DFT results

Calculations on Mg_i in CDO (SiCOH), CH3/Si = 2/3 (Fermi level at mid-gap) with HSE06 on r²SCAN geometries (remark: not checked against measurements; the glass is a bond-switching model) yield a most stable charge state of 2 e.